{"compound": "amorphous InGaZnO4 (cooled at 3 K/ps)", "system": "Zn atom (bonded to 3 O and 1 H; to 4 O without the defect; 1.69 Å from the defect) at an O vacancy holding one H (charge +1; as H on metal; the missing O was bonded to 2 Ga and 2 Zn; nearest metals Zn at 1.6 Å, Zn at 2.2 Å, Ga at 2.3 Å, Ga at 2.6 Å and Ga at 3.5 Å)", "method": "HSE06 on r2SCAN geometries", "remark": "such values missed their lab check; a learned potential made the glass", "⁶⁷Zn quadrupolar coupling constant C_Q [MHz]": 18.8}